## BiRuO3 in R3m
PBEsol results
cell volume per atom: 13 Å3/atom